Q: What does HSE06 give for cubic MgSc3O (space group Pm-3m)?
A: The cell volume per atom is 17.9 A^3/atom.

Q: What does HSE06 give for the (110) surface of Pt4Pd5Zn (space group Pmmm) (4.5 Å film) (remark: doubtful: it includes the strain energy of another functional's geometry)?
A: The surface energy σ is 1.45 J/m^2.

Q: What does PBEsol give for Y2Fe3Si (space group P63/mmc)?
A: The bulk modulus B is 128 GPa.

Task: estimate the r2SCAN result for rhombohedral Sc5C (space group R-3m).
Answer: cell parameter a 3.311 Å, c lattice constant 40.92 Å, D_calc 3.037 g/cc, mean nearest-neighbour (NN) spacing 2.774 Å and shortest interatomic distance 2.273 Å

Task: estimate the bond-order (force field) result for a (100)-oriented surface of orthorhombic CdZn2Te3 (space group Cmc21) (6.6 Å thick film).
Answer: surface energy σ 0.71 J/m^2

Q: What does LDA give for orthorhombic AuYLaSi3 (space group Fmmm)?
A: The DOS near EF (about ±0.4 eV) is 0.357 states/eV per atom.

Q: What does vdW-DF3-opt2 give for a (110)-oriented surface of cubic ZnAg2Mg (space group Fm-3m) (4.5 Å thick film)?
A: The calculated energy gap is 0.00 eV.

Q: What does HSE06 give for a (10-10)-oriented surface of hexagonal Al2Ag3Au3 (space group P-62m) (12.5 Å thick film)?
A: The DOS near EF (about ±0.2 eV) is 0.287 states/eV per atom.

Task: estimate the PBEsol result for a (100)-oriented surface of tetragonal RuSrSb2 (space group P4/nmm) (8.7 Å thick film).
Answer: surface energy σ 0.95 J/m^2

Task: estimate the PBEsol result for a (100)-oriented surface of orthorhombic Cu2TlCsCl4 (space group I222) (14.7 Å thick film).
Answer: surface energy σ 0.12 J/m^2

Q: What does PBEsol give for tetragonal Sr2Ca2SbBiO (space group I4mm) (remark: without LO-TO splitting)?
A: The maximum zone-center phonon frequency (no LO-TO splitting) is 287 cm-1.

Q: What does r2SCAN give for a neutral V_In center (site 8 of 8) in monoclinic In4P3As (space group Pm) (supercell of 32 atoms)?
A: The mean radial displacement of the defect's first coordination shell (positive outward) is -0.188 Å and the largest host-atom relaxation distance is 0.273 Å.

Q: What does r2SCAN give for a Te_P center in hexagonal NiMgP (space group P63/mmc) (sublattice concentration 1/8)?
A: The DOS near EF (about ±0.4 eV) is 0.429 states/eV per atom.

Task: estimate the HSE06 result for triclinic Al2ZnAu8 (space group P-1) (remark: doubtful: it includes the strain energy of another functional's geometry).
Answer: ΔHf -0.24 eV per atom

Task: estimate the r2SCAN+rVV10 result for a (001)-oriented surface of tetragonal Sn6Co4Ca (space group I-42m) (9.3 Å thick film).
Answer: DOS near EF (about ±0.2 eV) 0.411 states/eV per atom

Q: What does HSE06 give for a (11-20)-oriented surface of rhombohedral SnGe4Se2Te3 (space group R3m) (6.2 Å thick film) (remark: doubtful: the cell's symmetry or starting geometry may have kept it from a lower structure)?
A: The ionisation energy is 5.15 eV.

Q: What does r2SCAN give for triclinic PdB11Si4 (space group P1) (distant pair) (remark: doubtful: the reference from which the result counts may be unsound)?
A: The defect pairing energy (negative when pairing is favourable) is -2.050 eV.

Q: What does HSE06 give for high-temperature barium germanate?
A: The calculated energy gap is 5.50 eV.

Task: estimate the rev-vdW-DF2 result for a sheet of HfCrS2Te2 (space group P2/m) (1 layer).
Answer: ΔHf -0.69 eV per atom

Q: What does r2SCAN+SOC give for Mg substituting for Ti (site 2 of 2) in Ti4TaV3C4 (space group R3m) (1 in 8)?
A: The energy of substitution is 1.82 eV.

Q: What does PET-MAD-S 1.6 (machine-learned potential) give for tetragonal PdSr2 (space group I4/mcm)?
A: The C44 is 6.37 GPa, the νH is 0.316, the isotropic aggregate VP is 3.126 km s⁻¹, the isotropic aggregate VS is 1.622 km s⁻¹ and the Debye temperature from elastic wave velocities is 167.8 K.

Q: What does PBEsol give for a (101)-oriented surface of tetragonal Mo4BSi (space group P4/mcc) (5.5 Å thick film)?
A: The surface energy σ is 2.87 J/m^2.

Task: estimate the PET-MAD-S 1.6+D3(BJ) (machine-learned potential) result for monoclinic BiSb5SeTe8 (space group Cm).
Answer: bulk modulus B 27 GPa

Task: estimate the vdW-DF3-opt2 result for a Pb_Mo center (site 2 of 3) in rhombohedral Mo5Ti2 (space group R-3m) (sublattice concentration 1/20) (remark: doubtful: it includes the strain energy of another functional's geometry).
Answer: energy of substitution 1.90 eV

Task: estimate the r2SCAN result for the (100) surface of LaRu2GeN (space group Cmcm) (5.9 Å film).
Answer: surface energy σ 1.78 J/m^2

Task: estimate the r2SCAN+SOC result for a (10-10)-oriented surface of hexagonal CaBa5 (space group P-62m) (12.8 Å thick film).
Answer: calculated energy gap 0.00 eV

Q: What does MS1 give for triclinic PdZrHfS6 (space group P1)?
A: The calculated energy gap is 0.95 eV.

Task: estimate the r2SCAN result for a neutral H interstitial in CeO (space group Fm-3m) (32-atom cell, Ce-rich).
Answer: E_f 0.44 eV

Task: estimate the HSE06 result for a (001)-oriented surface of orthorhombic BeCsF3 (space group P212121) (12.9 Å thick film).
Answer: calculated energy gap 8.22 eV

Q: What does HSE06 give for a (110)-oriented surface of orthorhombic AuScBaS3 (space group Cmcm) (11.3 Å thick film)?
A: The electron affinity (EA) is 3.16 eV.

Task: estimate the HSE06 result for a (001)-oriented surface of baryte (barium sulfate) (10.7 Å thick film).
Answer: electron affinity (EA) 0.97 eV

Task: estimate the r2SCAN result for a (10-10)-oriented surface of C14 Ru2Y (4.5 Å thick film).
Answer: mean nearest-neighbour (NN) spacing 2.618 Å, film thickness t from the outermost nuclear positions 3.289 Å and shortest interatomic distance 2.281 Å